Al2Au2Sr (space group I4/mmm)
functional: HSE06 hybrid DFT
remark: doubtful: it includes the strain energy of another functional's geometry
ΔE_f: -0.64 eV/atom